First-principles data

Within PET-OMat-S (machine-learned potential), ordered ScTe0.5S0.5 in R3m (-1% biaxial strain parallel to (10-10)) is found to have an average volume per atom of 21 Å3/atom.
PbSr2RhO5 in Immm was studied in LDA (remark: doubtful: the average over energy may be far from the value at the Fermi level itself, and can even change the other way), where its DOS near E_F (about ±0.2 eV) equals 0.391 states/eV per atom.
Within vdW-DF-cx, CdZn5S4Te2 in R3 is found to have an electron effective mass of 0.15 mₑ.
Within LDA, Fe2Si in P-3m1 (+1% biaxial strain parallel to (0001)) is found to have a strain energy E_s of 3.509 meV atom⁻¹ and an average in-plane stress (tensile positive) of 5.541 GPa.
Within r²SCAN0, CaBaTi2O6 in P4mm is found to have a calculated minimum vertical band gap of 4.963 eV.
Within r2SCAN, Ni4Pt3 in Imm2 is found to have a DOS near E_F (about ±0.2 eV) of 1.045 states/eV per atom, a spin polarization near the Fermi level of -67.58 % and a highest spin moment of any atom of 0.871 μ_B.
Within SevenNet-l3i5 (machine-learned potential), PdTl6 in P4/mmm is found to have an average volume per atom of 29 Å3/atom.
Hf3Mn3Ru4Ir2 in P4/mmm was studied in PBEsol, where its ΔE_f equals -0.4 eV per atom.